Computed values

r2SCAN run on amorphous InGaZnO4, O atom (bonded to 2 In and 1 Ga; 2.88 Å from the defect) at an O vacancy (charge 0; the missing O was bonded to 3 In; nearest metals In at 1.7 Å, In at 1.8 Å, In at 2.1 Å, Zn at 3.1 Å and In at 3.2 Å) (remark: such values missed their lab check; a learned potential made the glass) finished: quadrupole coupling C_Q of ¹⁷O = 5.55 MHz, field-gradient asymmetry η = 0.14